monoclinic AlAsGaInP2 (space group Cm, #8) was studied in LAK (remark: doubtful: it includes the strain energy of another functional's geometry), where its mixing energy relative to GaAl2P2As and GaIn2P2As in the Cm structure equals 17.82 meV/atom.